We ran r2SCAN on C4Si in R3m (-2.4% uniaxial strain along [0001]) and found that its hole mass (harmonic mean over directions) is 0.516 m_e, its energy relative to the unstrained cell is 12.28 meV/atom and its uniaxial stress, positive in tension is -21.75 GPa.
We ran TASK on PtZrS4 in P2/m (+1% uniaxial strain along [001], other dimensions held) (remark: doubtful) and found that its hole mass (harmonic mean over directions) is 1.055 m_e.
When ordered Cd0.6Zn0.4Se0.6Te0.4 in Cm (-2.25% uniaxial strain along [100], other dimensions held) is calculated with vdW-DF-cx, the hole mass (harmonic mean over directions) is 0.430 m_e.
When VNa2LiSe4 in I-42m is calculated with LDA, the hole mass (harmonic mean over directions) is 0.663 m_e.
When Cd3BeMg2Se6 in P3m1 is calculated with r2SCAN, the hole mass (harmonic mean over directions) is 0.414 m_e, the shear modulus (Hill average) is 15.57 GPa, the Young's modulus (Hill average) is 42.57 GPa, the elastic constant C11 is 72.60 GPa and the elastic constant C12 is 43.29 GPa.
We ran PBEsol on B4 MgSe (-2.25% uniaxial strain along [11-20]) and found that its hole mass (harmonic mean over directions) is 0.633 m_e, its energy relative to the unstrained cell is 1.795 meV/atom and its uniaxial stress, positive in tension is -0.975 GPa.
When C7H5Br2NO2 in P-1 (-1% uniaxial strain along [001]) is calculated with rVV10, the hole mass (harmonic mean over directions) is 2.911 m_e, the energy relative to the unstrained cell is 0.027 meV/atom and the uniaxial stress, positive in tension is -0.058 GPa.
We ran LDA on SiP2O6F2 in P-3 (+0.75% biaxial strain in the (0001) plane) (remark: doubtful) and found that its hole mass (harmonic mean over directions) is 2.658 m_e.
When Ga3AlPAs3 in P3m1 (-1% biaxial strain in the (10-10) plane) is calculated with PBEsol, the hole mass (harmonic mean over directions) is 0.171 m_e, the energy relative to the unstrained cell is 2.350 meV/atom and the mean in-plane stress, positive in tension is -1.621 GPa.
We ran BEEF-vdW on N in C2/c (remark: doubtful) and found that its hole mass (harmonic mean over directions) is 5.201 m_e.
When CdCu2SiTe4 in Ama2 is calculated with mBJ, the hole mass (harmonic mean over directions) is 0.332 m_e and the median energy of the optical transitions is 3.941 eV.
We ran TASK on Ba3GeS4 in P4/mmm and found that its hole mass (harmonic mean over directions) is 0.369 m_e and its median energy of the optical transitions is 5.038 eV.
We ran HSE06+D3(BJ) on α-oxygen (O) and found that its hole mass (harmonic mean over directions) is 4.773 m_e and its largest spin moment on one atom is 0.834 μB.
We ran r2SCAN on AgEuTeF in P4/nmm (remark: doubtful) and found that its hole mass (harmonic mean over directions) is 3.902 m_e.
We ran rVV10 on Br in Cmce (at 2 GPa) (remark: doubtful) and found that its hole mass (harmonic mean over directions) is 0.320 m_e.
We ran PBEsol on HgCs2Se2 in C2/m (+1.2% biaxial strain in the (001) plane) and found that its hole mass (harmonic mean over directions) is 0.893 m_e, its energy relative to the unstrained cell is 0.811 meV/atom and its mean in-plane stress, positive in tension is 0.295 GPa.
When Ruddlesden–Popper Hf2Ba3S7 in I4/mmm (+1.2% shear strain between [110] and [001]) is calculated with MS1, the hole mass (harmonic mean over directions) is 0.834 m_e.
When CIN in P4/nmm is calculated with r²SCAN+D3(BJ), the hole mass (harmonic mean over directions) is 1.614 m_e.
We ran TASK on PbSr4S5 in I4/mmm and found that its hole mass (harmonic mean over directions) is 0.297 m_e.
We ran HSE06 on BaHfAsPO8 in Cm (remark: doubtful) and found that its hole mass (harmonic mean over directions) is 3.871 m_e.
We ran r2SCAN on ordered CdSe0.5S0.5 in Pmc21 and found that its hole mass (harmonic mean over directions) is 0.350 m_e and its median energy of the optical transitions is 5.596 eV.
When ordered Mg0.5Hg0.5Te in Pmn21 (-0.75% uniaxial strain along [010]) is calculated with r2SCAN, the hole mass (harmonic mean over directions) is 0.421 m_e, the energy relative to the unstrained cell is 0.238 meV/atom and the uniaxial stress, positive in tension is -0.291 GPa.
We ran vdW-DF3-opt1 on ordered Cs1.5Na0.5PdH2 in Amm2 (remark: doubtful) and found that its hole mass (harmonic mean over directions) is 1.603 m_e.
When GaZnF5 in Immm (-1.5% uniaxial strain along [100]) is calculated with PBEsol, the hole mass (harmonic mean over directions) is 1.921 m_e and the uniaxial stress, positive in tension is -3.880 GPa.